DFT results

A substitutional Cr impurity at the La site (CrLa) in hexagonal La<sub>2</sub>O<sub>3</sub> (charge 0, spin 3/2, about Cs symmetry, nucleus: La with 7 O at 2.37 to 2.77 Å, 3.89 Å from the atom with the most spin, mean of 2 alike) was studied in HSE06 (remark: hardly checked against measurements for such a metal; the isotropic part lacks core polarization), where its isotropic ¹³⁹La hyperfine coupling a equals -1.28 MHz and its axial ¹³⁹La hyperfine coupling b (A∥ = a + 2b) equals 0.18 MHz.